Computed values

## chromium titanium fluoride CrTiF5 [Immm, #71]
TM results
remark: doubtful: the run may have ended in a false, metastable or unconverged electronic or spin state
net magnetic moment: 0.6 μB per atom
measured: CrTiF5 (C2/c): saturation moment per atom = 0.254 μB

## thallium gallium fluoride TlGaF6 [R-3, #148], +3% biaxial strain parallel to (0001), zero out-of-plane strain
HSE06 results
theoretical band gap: 4.8 eV